Calculated properties

Cu2MnSnSeS3 [No. 8] | r²SCAN | calculated Eg^dir: 0.44 eV | calculated band gap including spin-orbit coupling: 0.44 eV
K3Mg2MnF9 [No. 164] | r2SCAN+U | calculated Eg^dir: 4.77 eV
LaAgNb2O7 [No. 119] | r²SCAN | calculated Eg^dir: 1.53 eV
RbLiFe2Cl8 [C2/m] | HSE06 | calculated Eg^dir: 3.59 eV